Computed values

In3Al2Ga2P2As5 (space group Cm) by GGA-PBEsol → theoretical E_gap 0.62 eV